Calculated properties

Q: What does r²SCAN give for Ba2AgB2Se6 (C2/m)?
A: The formation energy is -0.99 eV/atom.